With r2SCAN ΔSCF, we obtain for an O atom (neighbours Ga at 1.84 Å (which has 3 O), Zn at 1.87 Å (4 O), Zn at 1.92 Å (4 O); 2.97 Å from the defect) at an O vacancy holding one H (charge -1; as H on metal; the missing O was bonded to 1 Ga and 3 Zn; nearest metals Ga at 1.7 Å, Zn at 1.8 Å, Zn at 2.1 Å, Ga at 3.7 Å and In at 3.7 Å) in amorphous InGaZnO4 of low density (4.75 g/cm³) (remark: not checked against measurements; a learned potential made the glass; it may ionize in a larger cell; metals trap two of the electrons, and in HSE06 such forms are almost never as stable as charge +1; without the cell's charged background, about 0.2 eV higher per unit of positive charge) an EB(O 1s) − ⟨EB(O 1s, defect-free film)⟩ of -0.85 eV.
Calculations on an O atom (in C4H8O; bonded to C, and to Si of the surface) of reacted butanal (turned into C4H9O2 (with OH from the slab, on Si)) on hydroxylated α-cristobalite SiO2(101) (single silanols, 4.9 OH/nm²) (areal coverage of 0.61 per square nanometer) with r2SCAN ΔSCF on r2SCAN+rVV10 geometries (remark: not checked against measurements; other products may be lower) yield a core-level O 1s binding-energy shift (relative to O bonded to C in gaseous butanal) of -0.42 eV, an initial-state part of the O 1s shift (relative to O bonded to C in gaseous butanal) of 0.65 eV and a final-state (screening) part of the O 1s shift (relative to O bonded to C in gaseous butanal) of -1.07 eV.